{"formula": "EuIn2Ni2", "sg": "C2/m", "xc": "r2SCAN meta-GGA", "bulk modulus B0 [GPa]": 71}
{"formula": "A15 AuNb3", "xc": "HSE06 hybrid DFT", "bulk modulus B0 [GPa]": 194}
{"formula": "GaLiPtTi", "sg": "F-43m", "xc": "MACE-MPA-0 (machine-learned potential)", "bulk modulus B0 [GPa]": 149}
{"formula": "K2Li2SeTe", "sg": "P4mm", "xc": "SevenNet-0 (machine-learned potential)", "bulk modulus B0 [GPa]": 19}
{"formula": "AgCu3Rh2", "sg": "P4/mmm", "xc": "r2SCAN meta-GGA", "bulk modulus B0 [GPa]": 172}
{"formula": "Cd2HgMgSe4", "sg": "P3m1", "xc": "HSE06 hybrid DFT", "bulk modulus B0 [GPa]": 50}
{"formula": "Cd3MgSe4", "sg": "R3m", "xc": "HSE06 hybrid DFT", "bulk modulus B0 [GPa]": 50}
{"formula": "Ag2CuAsSe4", "sg": "Aem2", "xc": "PET-MAD-S 1.6 (machine-learned potential)", "bulk modulus B0 [GPa]": 46}
{"formula": "Ga4SiC4", "sg": "P63mc", "case": "on the lattice of Al4SiC4", "xc": "DFT (PBEsol)", "bulk modulus B0 [GPa]": 203}
{"formula": "Ga2GeTe", "sg": "Pmn21", "xc": "MACE-MPA-0 (machine-learned potential)", "bulk modulus B0 [GPa]": 40}
{"formula": "Sr2ZrO2Se2", "sg": "I4/mmm", "xc": "HSE06 hybrid DFT", "bulk modulus B0 [GPa]": 74}
{"formula": "CoGa2Ta", "sg": "Cmcm", "xc": "DFT (PBEsol)", "bulk modulus B0 [GPa]": 188}
{"formula": "Br4GePb", "sg": "P2/m", "xc": "rVV10", "bulk modulus B0 [GPa]": 20}
{"formula": "AlAu6Zr", "sg": "P4/mmm", "xc": "EAM (force field)", "remark": "doubtful: it relaxed to a cell whose proportions differ from the given one's by over 8%", "bulk modulus B0 [GPa]": 125}
{"formula": "Co4Ge4Zr3", "sg": "Immm", "xc": "PET-OMat-S (machine-learned potential)", "bulk modulus B0 [GPa]": 158}
{"formula": "Ca5Pt2Sn", "sg": "I4/mcm", "xc": "r2SCAN meta-GGA", "bulk modulus B0 [GPa]": 43}